Simulation summary

compound; symmetry; case; method; remark; result
MgZnO₂; #123; -1% uniaxial strain along [100]; PBE; -; "elastic strain energy 0.742 meV atom⁻¹; uniaxial stress σ (positive in tension) -2.378 GPa"
Si₂GeSn; #115; +1.5% biaxial strain in the (001) plane; LDA; -; "elastic strain energy 3.938 meV atom⁻¹; average of the two in-plane principal stresses (tension taken as positive) 1.750 GPa"
WMoS₂Te₂; #187; +0.75% shear strain between [11-20] and [0001]; MACE-MPA-0+D3(BJ) (machine-learned potential); -; "elastic strain energy 0.052 meV atom⁻¹; shear stress τ 0.099 GPa"
Bi8Te9; R-3m; +2% biaxial strain in the (0001) plane; rVV10; -; "elastic strain energy 5.139 meV atom⁻¹; average of the two in-plane principal stresses (tension taken as positive) 1.116 GPa"
Sr₂Sn₂As₃Cl₃; #8; -2.25% biaxial strain in the (100) plane; rev-vdW-DF2; -; "elastic strain energy 4.508 meV atom⁻¹; average of the two in-plane principal stresses (tension taken as positive) -1.104 GPa"
Rb2SiF6; Fm-3m; +1% uniaxial strain along [111], other dimensions held; PBEsol; -; "elastic strain energy 0.112 meV atom⁻¹; uniaxial stress σ (positive in tension) 0.369 GPa"
Ba2PbSnO6; P4/mmm; -0.5% uniaxial strain along [110]; PBEsol; -; "elastic strain energy 0.319 meV atom⁻¹; uniaxial stress σ (positive in tension) -1.147 GPa"
Cd₂SeTe; #160; -1% biaxial strain in the (0001) plane; revPBE+D3(BJ); -; "elastic strain energy 1.372 meV atom⁻¹; average of the two in-plane principal stresses (tension taken as positive) -0.716 GPa"
wurtzite CdTe; -; +0.8% biaxial strain in the (0001) plane; r2SCAN+rVV10; -; "elastic strain energy 0.804 meV atom⁻¹; average of the two in-plane principal stresses (tension taken as positive) 0.573 GPa"
anhydrite (CaSO₄); -; +0.8% uniaxial strain along [100]; PBEsol; -; "elastic strain energy 0.149 meV atom⁻¹; uniaxial stress σ (positive in tension) 0.916 GPa"
BaSrTi2O6; I4mm; +4.5% shear strain between [001] and [100]; SevenNet-0 (machine-learned potential); doubtful: the reference from which the result counts may be unsound; elastic strain energy 5.720 meV atom⁻¹
wurtzite MgTe; #186; -2.4% biaxial strain in the (0001) plane; PET-MAD-S 1.6 (machine-learned potential); -; "elastic strain energy 7.415 meV atom⁻¹; average of the two in-plane principal stresses (tension taken as positive) -1.505 GPa"